First-principles data

PET-OMat-S (machine-learned potential) run on InNiPdCu (F-43m, cubic) finished: elastic stiffness c11 = 112.2 GPa, elastic stiffness c12 = 148.8 GPa, elastic stiffness c44 = 59.66 GPa
SevenNet-l3i5 (machine-learned potential) run on SnKAs (P63/mmc, hexagonal) finished: elastic stiffness c11 = 33.20 GPa, elastic stiffness c12 = 53.77 GPa, elastic stiffness c13 = 7.18 GPa, elastic stiffness c33 = 17.46 GPa, elastic stiffness c44 = 5.27 GPa
EAM (force field) run on NiMo (P-6m2, hexagonal) (remark: doubtful: the cell is unstable against strain in DFT) finished: elastic stiffness c11 = 93.06 GPa, elastic stiffness c12 = 100.9 GPa, elastic stiffness c13 = 49.27 GPa, elastic stiffness c33 = 207.4 GPa, elastic stiffness c44 = 29.62 GPa
SevenNet-0 (machine-learned potential) run on MoVN2 (R-3m, rhombohedral) finished: elastic stiffness c11 = 384.7 GPa, elastic stiffness c12 = 338.6 GPa, elastic stiffness c13 = 352.9 GPa, elastic stiffness c33 = 365.1 GPa, elastic stiffness c44 = 71.00 GPa
PET-OMAD-S (machine-learned potential) run on Mg (I4/mmm) finished: elastic stiffness c11 = 31.60 GPa, elastic stiffness c12 = 36.29 GPa, elastic stiffness c13 = 33.92 GPa, elastic stiffness c33 = 37.49 GPa, elastic stiffness c44 = 31.42 GPa
DFT (PBEsol) run on MgSrF4 (P4/nmm, tetragonal) (remark: doubtful: the cell is unstable against strain in DFT) finished: elastic stiffness c11 = 99.07 GPa, elastic stiffness c12 = 102.8 GPa, elastic stiffness c13 = 49.13 GPa, elastic stiffness c33 = 206.8 GPa, elastic stiffness c44 = -1344 GPa
DFT (PBEsol) run on Al (Im-3m, cubic) (remark: doubtful: the cell is unstable against strain in DFT) finished: elastic stiffness c11 = 50.78 GPa, elastic stiffness c12 = 83.58 GPa, elastic stiffness c44 = 44.98 GPa
PET-OMat-S (machine-learned potential) run on AlCuZrHf (F-43m, cubic) finished: elastic stiffness c11 = 69.04 GPa, elastic stiffness c12 = 100.2 GPa, elastic stiffness c44 = -25.02 GPa
r2SCAN+rVV10 run on GaN (P63/mmc, hexagonal), under 1.5 GPa finished: elastic stiffness c11 = 464.3 GPa, elastic stiffness c12 = 228.2 GPa, elastic stiffness c13 = 10.25 GPa, elastic stiffness c33 = 48.60 GPa, elastic stiffness c44 = -5.42 GPa
PET-OMat-S (machine-learned potential) run on Ba2AsTaS6 (R-3, rhombohedral) finished: elastic stiffness c11 = 53.12 GPa, elastic stiffness c12 = 101.1 GPa, elastic stiffness c13 = 45.25 GPa, elastic stiffness c33 = 94.85 GPa, elastic stiffness c44 = -26.60 GPa
DFT (PBE) run on Co2MgO3 (P3m1, trigonal) (remark: not the ground state; doubtful) finished: elastic stiffness c11 = 169.4 GPa, elastic stiffness c12 = 97.82 GPa, Hill-averaged Poisson ratio = 0.396, longitudinal sound velocity vl (polycrystalline) = 5.922 km s⁻¹
PET-MAD-S 1.6+D3(BJ) (machine-learned potential) run on ZnPbSe2 (P3m1, trigonal) finished: elastic stiffness c11 = 55.23 GPa, elastic stiffness c12 = 27.29 GPa, elastic stiffness c13 = 16.70 GPa, elastic stiffness c33 = 55.57 GPa, elastic stiffness c44 = -125.3 GPa
PET-MAD-S 1.6 (machine-learned potential) run on Bi2Sr3O8 (R-3m, rhombohedral), at the lattice parameters of Sr3V2O8 finished: elastic stiffness c11 = 136.8 GPa, elastic stiffness c12 = 171.5 GPa, elastic stiffness c13 = 141.2 GPa, elastic stiffness c33 = 368.5 GPa, elastic stiffness c44 = -333.4 GPa
DFT (PBE) run on Nb (Fm-3m) (remark: doubtful: the cell is unstable against strain in DFT) finished: elastic stiffness c11 = -17.12 GPa, elastic stiffness c12 = 259.6 GPa, elastic stiffness c44 = -52.66 GPa
DFT (PBE) run on AlYO3 (R-3c, rhombohedral) (remark: doubtful: the cell is unstable against strain in DFT) finished: elastic stiffness c11 = 250.9 GPa, elastic stiffness c12 = 264.5 GPa, elastic stiffness c13 = 84.75 GPa, elastic stiffness c33 = 348.7 GPa, elastic stiffness c44 = 110.9 GPa
SevenNet-l3i5 (machine-learned potential) run on Ge2Si (Fm-3m) finished: elastic stiffness c11 = 63.77 GPa, elastic stiffness c12 = 72.87 GPa, elastic stiffness c44 = -47.59 GPa